tetragonal Mo5 Nb2 Ti1 (I4/mmm, no. 139) by DFT (PBEsol) → mean atomic volume 15.8 A^3/atom
tetragonal Al8 Ba4 Ga6 Ge1 Si1 (I-42m, no. 121) by DFT (r2SCAN) → mean atomic volume 22.6 A^3/atom
monoclinic Fe4 Pd2 Pt3 (C2/m, no. 12) by EAM (force field) → mean atomic volume 13.1 A^3/atom
monoclinic Al1 B1 Cu2 S4 (C2, no. 5) by PET-OMAD-S (machine-learned potential) → mean atomic volume 15.8 A^3/atom